Computed values

Compound & Symmetry & Case & Functional & Remark & Result \\
\hline
methylated a-SiO$_2$ (SiOCH model) with 2.8 Si-CH$_3$ and 1.4 OH per nm² & - & reaction O-H* + SiMe3(NHSiMe3) → O-SiMe3* + SiMe3(NH2) (SiMe3(NHSiMe3) = hexamethyldisilazane), lateral cell area 1.45 nm², under 10 Pa of gas & transition-state theory on optB88-vdW//r2SCAN+rVV10 & r2SCAN+rVV10 missed its lab check on sticking probabilities; one patch of a glass that a learned potential made; the slab may have a lower form & lg(r$_{net}$ / s⁻¹) per site, competing pathways excluded, T = 150 °C 1.5; lg(r$_{net}$ / s⁻¹) per site, competing pathways excluded, T = 250 °C 0.6; lg(r$_{net}$ / s⁻¹) per site, competing pathways excluded, T = 350 °C 0.0; lg(r$_{net}$ / s⁻¹) per site, competing pathways excluded, T = 450 °C -0.4 \\
POF$_3$(a) → PF$_3$(a) + O(a) on the Ru(0001) facet & - & - & harmonic transition-state theory on rev-vdW-DF2 & this method missed its lab check on barriers & decadic logarithm of the forward rate coefficient in s⁻¹ at 200 °C 12.6; decadic logarithm of the forward rate coefficient in s⁻¹ at 300 °C 12.7; decadic logarithm of the forward rate coefficient in s⁻¹ at 400 °C 12.7; common logarithm of the rate constant of the back reaction in s⁻¹ per site, at 300 °C and unit coverages 2.4; common logarithm of the reaction probability per molecule striking the surface from the gas at 300 °C 0.0 \\
the aqueous equilibrium [Zn(H2O)6]²⁺ + Cl⁻ ⇌ [ZnCl(H2O)5]⁺ + H2O & - & - & ωB97M-V/SMD//B3LYP-D4 with 12 explicit outer waters & this method missed its lab check; the method's mean absolute error on like measurements is 1.8 log units & log10 of the stability constant at 25 °C 0.3; ΔG°_rxn(25 °C) -1.8 kJ mol⁻¹ \\
Ga$_2$O$_3$ & C2/m, monoclinic & [010](100) slip, interplanar spacing at the slip plane 1.82 Å, lattice parameters b < c < a & HSE06 on r2SCAN geometries & not checked against measurements & unstable stacking fault energy γ$_{usf}$ with in-plane relaxation also allowed 1098 mJ/m² \\
Br in place of one Si atom 4.4 Å below the Si-terminated tetragonal WSi2(112) surface & - & - & r2SCAN+rVV10 on rescaled rev-vdW-DF2 geometries & the same calculation in rev-vdW-DF2 missed its lab check on pure metals & ΔE for host + HBr(g) → host with Br replacing one Si + ½ H$_2$(g) + Si(s) 4.44 eV \\
CH$_3$C adsorbate on a Mo/Si-terminated (110) slab of tetragonal MoSi$_2$ & - & - & optB88-vdW//rev-vdW-DF2 & the same calculation in rev-vdW-DF2 missed its lab check & formation energy relative to CH$_4$(g) and H$_2$(g) 0.93 eV \\
aqueous [GaF3(OH)(H2O)2]⁻ & - & octahedral, singlet & ωB97M-V/SMD//B3LYP-D4 with 12 explicit outer waters & - & total intrinsic atomic orbital (IAO) charge on the outer waters -0.13 e \\
amorphous In-Ga-Zn oxide (In:Ga:Zn = 10:1:1) & - & O atom (bonded to 4 In; to 3 In without the defect; 2.64 Å from the defect) at an O vacancy holding two H (charge 0; as two H on metals; the missing O was bonded to 4 In; nearest metals In at 2.1 Å, In at 2.2 Å, In at 2.3 Å, In at 2.3 Å and In at 3.4 Å) & HSE06 on r2SCAN geometries & such values missed their lab check; a learned potential made the glass & ¹⁷O QCC (C_Q) 2.49 MHz \\